We ran r2SCAN meta-GGA on ORb<sub>2</sub>S<sub>2</sub>V<sub>2</sub> (I4/mmm, No. 139) and found that its formation energy is -1.5 eV/atom.
We ran HSE06 hybrid DFT on intermetallic NaPuBi<sub>2</sub> (P4/mmm, No. 123) and found that its formation energy is -0.5 eV/atom.
We ran r2SCAN+U on calcium nickel manganese oxide (Ca<sub>2</sub>Ni<sub>3</sub>Mn<sub>2</sub>O<sub>12</sub>) (C2/m, No. 12) and found that its calculated least direct gap is 1.15 eV.
When intermetallic PtAuIn<sub>4</sub> (P4/mmm, No. 123) is calculated with r2SCAN meta-GGA, the volume is 23 Å³/atom.
Measurements on H3InO3 (dzhalindite, Im-3) find a density of 4.34 g/cm³ (X-ray density from cell). We ran r2SCAN+rVV10 on H<sub>3</sub>InO<sub>3</sub> (P1, No. 1) and found that its density is 4.08 g/cm³ and its cohesive energy is 3.96 eV/atom.
We ran r2SCAN+rVV10 on lead palladium oxide (PbPdO<sub>2</sub>) (Imma, No. 74) and found that its formation energy is -1.0 eV/atom.
When potassium copper chloride (K<sub>2</sub>CuCl<sub>3</sub>) (Pnma, No. 62) is calculated with r2SCAN+rVV10, the energy to give off Cl2 is 2.58 eV per molecule and the mass that the first step gives off as Cl2 is 14.3 %.
We ran r2SCAN meta-GGA on Cs3LaBi2 (Ibam) and found that its formation energy is -0.7 eV/atom.
When nickel chromium bromide (NiCrBr<sub>4</sub>) (Pc, No. 7) is calculated with r2SCAN+U+rVV10 (remark: the magnetic order is undecided), the magnetic moment is 0.3 μB/atom.
We ran PBEsol+DMFT at 600 K with a fixed double counting, paramagnetic on manganese aluminum silicide (MnAlSi) (Fdd2, No. 43) (double counting: fixed, kelvin: 600) and found that its paramagnet's gap by DMFT is 0.4 eV, its paramagnet's largest lasting local moment along one axis by DMFT is 0.1 μB and its largest instantaneous local moment along one axis by DMFT is 1.90 μB.
When cesium lanthanum copper selenide (CsLa<sub>2</sub>CuSe<sub>6</sub>) (C2/c, No. 15) is calculated with r2SCAN meta-GGA, the formation energy is -1.5 eV/atom.
We ran r2SCAN+U fit to orders on calcium manganese iron oxide (Ca<sub>2</sub>MnFeO<sub>5</sub>) (Pnma, No. 62) and found that its magnon bandwidth by the fit to orders is 76 meV, its Curie-Weiss temperature by the fit to orders is -549 K, its magnon speed by the fit to orders is 24.0 km/s and its mean-field Néel temperature by the fit to orders is 592 K.
We ran r2SCAN meta-GGA on Ca<sub>3</sub>O<sub>6</sub>Te (R-3, No. 148) and found that its magnetic moment is 0.0 μB/atom.
When sodium silver iodide (NaAgI<sub>2</sub>) (P4/nmm, No. 129) is calculated with r2SCAN meta-GGA, the formation energy is -0.9 eV/atom.
When BCaHO<sub>3</sub> (P2<sub>1</sub>, No. 4) is calculated with HSE06 hybrid DFT, the calculated band gap is 6.3 eV.
We ran r2SCAN+U on CoHO<sub>2</sub> (Pmn2<sub>1</sub>, No. 31) (spin-restricted) and found that its shear modulus is 154 GPa and its Young's modulus is 378 GPa.